DFT results

formula, system, method, remark, log10 of the per-bond transition state theory rate in s⁻¹ at 80 °C in 1 M etchant
"aqueous reaction of [B(OH)3-F]⁻ with H2O, aided by HF, that breaks the B–F bond", "3 further explicit waters, etchant at 1 mol/L, dissociative path", LC-ωPBE-D3(BJ)/SMD//B3LYP-D4, this method missed its lab check; the change with temperature is unreliable, 5.2